Computed values

compound	case	method	remark	result
InGaZnO$_4$ in the amorphous phase	Zn atom (bonded to 4 O and 1 H; to 5 O without the defect; 1.83 Å from the defect) at an O vacancy holding two H (charge +2; as one H on metal and a hydroxyl; the missing O was bonded to 1 In, 1 Ga and 1 Zn; nearest metals Zn at 1.9 Å, Ga at 2.0 Å, In at 2.5 Å, Ga at 2.7 Å and Ga at 3.1 Å)	HSE06 on r2SCAN geometries	such values missed their lab check; a learned potential made the glass	zinc-67 quadrupolar coupling C_Q -22.7 MHz
amorphous 1:1:2 indium-gallium-zinc oxide	Zn atom (bonded to 4 O at 1.95 to 2.03 Å), defect-free, quenched sample 4	LAK on r2SCAN geometries	such values missed their lab check; a learned potential made the glass	zinc-67 quadrupolar coupling C_Q 12.8 MHz
amorphous 3:1:2 indium-gallium-zinc oxide	Zn atom (bonded to 5 O; 3.41 Å from the defect) at interstitial H (charge -1; as a hydroxyl; nearest metals Zn at 2.3 Å, Zn at 2.5 Å, In at 2.6 Å, In at 2.6 Å and In at 2.9 Å)	r²SCAN	such values missed their lab check; a learned potential made the glass; it may ionize in a larger cell; metals trap two of the electrons, and in HSE06 such forms are almost never as stable as charge +1	zinc-67 quadrupolar coupling C_Q -22.6 MHz; quadrupolar asymmetry parameter η$_Q$ 0.46
a-Ga-Zn-O (cation ratio Ga:Zn = 1:5)	Zn atom (bonded to 4 O at 1.95 to 2.06 Å) (the lower in coupling of 2 such), defect-free, quenched sample 2	LAK on r2SCAN geometries	such values missed their lab check; a learned potential made the glass	zinc-67 quadrupolar coupling C_Q -20.3 MHz
amorphous 3:1:1 indium-gallium-zinc oxide	Zn atom (bonded to 4 O; 2.29 Å from the defect) at interstitial H (charge -1; as H on metal; nearest metals Zn at 1.7 Å, In at 1.9 Å, Zn at 2.3 Å, In at 2.7 Å and In at 3.3 Å)	LAK on r2SCAN geometries	such values missed their lab check; a learned potential made the glass; usually not the lowest form at this charge; includes a lasting rearrangement of the glass	zinc-67 quadrupolar coupling C_Q 31.2 MHz
a-Ga-Zn-O (cation ratio Ga:Zn = 5:1)	Zn atom (bonded to 3 O; to 4 O without the defect; 3.97 Å from the defect) at an O vacancy holding one H (charge +1; as H on metal; the missing O was bonded to 3 Ga; nearest metals Ga at 1.7 Å, Ga at 1.8 Å, Ga at 2.2 Å, Ga at 3.5 Å and Ga at 3.5 Å)	LAK on r2SCAN geometries	such values missed their lab check; a learned potential made the glass	zinc-67 quadrupolar coupling C_Q 45.9 MHz
amorphous 2:1:2 indium-gallium-zinc oxide	Zn atom (bonded to 4 O at 1.94 to 2.05 Å), defect-free, quenched sample 4	HSE06 on r2SCAN geometries	such values missed their lab check; a learned potential made the glass	zinc-67 quadrupolar coupling C_Q 14.7 MHz
amorphous 2:1:1 indium-gallium-zinc oxide	Zn atom (bonded to 4 O; 3.83 Å from the defect) at an O vacancy (charge 0; the missing O was bonded to 2 In and 1 Ga; nearest metals Ga at 1.6 Å, In at 1.7 Å, In at 2.2 Å, Zn at 3.8 Å and In at 3.9 Å)	LAK on r2SCAN geometries	such values missed their lab check; a learned potential made the glass	zinc-67 quadrupolar coupling C_Q -16.8 MHz
amorphous 2:2:1 indium-gallium-zinc oxide	Zn atom (bonded to 4 O at 1.95 to 2.05 Å), defect-free, quenched sample 8	r2SCAN with semicore states	such values missed their lab check; a learned potential made the glass	zinc-67 quadrupolar coupling C_Q -12.6 MHz
a-In-Zn-O (cation ratio In:Zn = 1:5)	Zn atom (bonded to 4 O; 2.59 Å from the defect) (the higher in coupling of 2 such) at interstitial H (charge -1; as a hydroxyl; nearest metals Zn at 2.3 Å, Zn at 2.3 Å, In at 2.5 Å, Zn at 2.6 Å and Zn at 2.6 Å)	HSE06 on r2SCAN geometries	such values missed their lab check; a learned potential made the glass; it may ionize in a larger cell; metals trap two of the electrons, and in HSE06 such forms are almost never as stable as charge +1; includes a lasting rearrangement of the glass	zinc-67 quadrupolar coupling C_Q 30.0 MHz
a-In-Zn-O (cation ratio In:Zn = 1:3)	Zn atom (bonded to 4 O; 3.98 Å from the defect) at interstitial H (charge +1; as a hydroxyl; nearest metals Zn at 2.5 Å, Zn at 2.5 Å, Zn at 2.6 Å, Zn at 2.6 Å and Zn at 2.6 Å)	HSE06 on r2SCAN geometries	such values missed their lab check; a learned potential made the glass; includes a lasting rearrangement of the glass	zinc-67 quadrupolar coupling C_Q 24.5 MHz
amorphous In-Zn oxide (In:Zn = 1:2)	Zn atom (bonded to 4 O; to 5 O without the defect; 3.48 Å from the defect) at an O vacancy (charge 0; the missing O was bonded to 2 In and 2 Zn; nearest metals Zn at 1.7 Å, In at 1.8 Å, In at 2.1 Å, Zn at 2.9 Å and Zn at 3.5 Å)	LAK on r2SCAN geometries	such values missed their lab check; a learned potential made the glass; it may ionize in a larger cell	zinc-67 quadrupolar coupling C_Q -17.8 MHz
amorphous 1:3:2 indium-gallium-zinc oxide	Zn atom (bonded to 4 O; 3.36 Å from the defect) at an O vacancy holding one H (charge -1; as H on metal; the missing O was bonded to 1 In and 2 Ga; nearest metals Ga at 1.5 Å, Ga at 1.7 Å, In at 2.7 Å, Zn at 3.1 Å and In at 3.5 Å)	LAK on r2SCAN geometries	such values missed their lab check; a learned potential made the glass; metals trap two of the electrons, and in HSE06 such forms are almost never as stable as charge +1	zinc-67 quadrupolar coupling C_Q 52.5 MHz
amorphous 5:1:3 indium-gallium-zinc oxide	Zn atom (bonded to 4 O; 3.22 Å from the defect) at an O vacancy (charge +2; the missing O was bonded to 2 In and 1 Zn; nearest metals Zn at 2.2 Å, In at 2.3 Å, In at 2.7 Å, Zn at 3.2 Å and In at 3.3 Å)	r²SCAN	such values missed their lab check; a learned potential made the glass	zinc-67 quadrupolar coupling C_Q -17.5 MHz; quadrupolar asymmetry parameter η$_Q$ 0.65
amorphous In-Ga-Zn oxide (In:Ga:Zn = 4:1:1)	Zn atom (bonded to 4 O; 3.67 Å from the defect) at an O vacancy (charge +2; the missing O was bonded to 3 In and 1 Ga; nearest metals Ga at 1.6 Å, In at 2.1 Å, In at 2.5 Å, In at 2.8 Å and In at 3.3 Å)	HSE06 on r2SCAN geometries	such values missed their lab check; a learned potential made the glass	zinc-67 quadrupolar coupling C_Q 26.0 MHz
a-In-Zn-O (cation ratio In:Zn = 1:1)	Zn atom (neighbours O at 1.91, 1.97, 2.07 and 2.08 Å; nearest metal Zn at 2.89 Å; 2.45 Å from the defect) at interstitial H (charge +1; as a hydroxyl; nearest metals Zn at 2.5 Å, Zn at 2.6 Å, Zn at 2.6 Å, Zn at 2.7 Å and Zn at 2.7 Å)	HSE06 on r2SCAN geometries	such values missed their lab check; a learned potential made the glass; the structure isn't a minimum in HSE06; includes a lasting rearrangement of the glass	zinc-67 quadrupolar coupling C_Q 20.5 MHz; quadrupolar asymmetry parameter η$_Q$ 0.48